Simulation summary

With HSE, we obtain for the (100) face of tetragonal FeCoPt [I4mm, tetragonal] (5.3 Å film) a magnetic moment of 1.88 μB per atom.